## CaPb2WO6 (C2/m)
MACE-MPA-0 (machine-learned potential) results
Hill shear modulus: 37.35 GPa
polycrystalline Young's modulus (Hill): 100.4 GPa
maximum zone-centre phonon frequency ω_max of the modelled cell: 764.7 1/cm
νH: 0.344
isotropic aggregate VP: 4.363 km s⁻¹
transverse wave speed cT in a polycrystalline solid: 2.129 km s⁻¹

## ordered Hg0.5Mg0.5S0.25Te0.5Se0.25 (Amm2)
PET-OMat-S (machine-learned potential) results
Hill shear modulus: 13.66 GPa
polycrystalline Young's modulus (Hill): 36.70 GPa
νH: 0.344
isotropic aggregate VP: 3.240 km s⁻¹
transverse wave speed cT in a polycrystalline solid: 1.581 km s⁻¹
Debye temperature from elastic constants: 168.3 K

## magnesium sulfide MgS (P42/mnm)
DFT-PBEsol results
Hill shear modulus: 7.97 GPa
polycrystalline Young's modulus (Hill): 22.74 GPa
elastic stiffness constant C11: 50.64 GPa
elastic stiffness constant C12: 49.77 GPa
elastic stiffness constant C13: 48.08 GPa

## Ba2Cu2HfSeS4 (C2/m)
DFT-PBEsol results
Hill shear modulus: 30.36 GPa
polycrystalline Young's modulus (Hill): 77.52 GPa
maximum zone-centre phonon frequency ω_max of the modelled cell: 321.6 1/cm
alloy formation enthalpy from the C2/m parent compounds Ba2Cu2HfS5 and Ba2Cu2HfSe5: 12.08 meV per atom
νH: 0.277
isotropic aggregate VP: 4.070 km s⁻¹

## yttrium scandium gallium nitride YSc4GaN6 (Pmmm)
DFT-PBEsol results
Hill shear modulus: 135.9 GPa
polycrystalline Young's modulus (Hill): 333.1 GPa
νH: 0.226
isotropic aggregate VP: 8.668 km s⁻¹
transverse wave speed cT in a polycrystalline solid: 5.160 km s⁻¹

## CrIn2SbO8 (Cmmm)
SevenNet-0 (machine-learned potential) results
Hill shear modulus: 54.28 GPa
polycrystalline Young's modulus (Hill): 144.8 GPa
νH: 0.333
isotropic aggregate VP: 6.027 km s⁻¹
transverse wave speed cT in a polycrystalline solid: 3.013 km s⁻¹
Debye temperature from elastic constants: 436.0 K

## Ag-Pd-Ni compound Ag3PdNi (P2/m)
EAM (force field) results
Hill shear modulus: 39.22 GPa
polycrystalline Young's modulus (Hill): 106.8 GPa
maximum zone-centre phonon frequency ω_max of the modelled cell: 217.1 1/cm
alloy formation enthalpy from the R-3m parent compounds Pd4Ni and Ag4Ni: 46.53 meV per atom
νH: 0.361
isotropic aggregate VP: 4.151 km s⁻¹

## zinc indium zirconium nitride ZnIn2ZrN4 (I-4)
SevenNet-0+D3(BJ) (machine-learned potential) results
Hill shear modulus: 47.78 GPa
polycrystalline Young's modulus (Hill): 127.7 GPa
elastic stiffness constant C11: 168.6 GPa
elastic stiffness constant C12: 112.2 GPa
elastic stiffness constant C13: 110.9 GPa
elastic stiffness constant C33: 167.4 GPa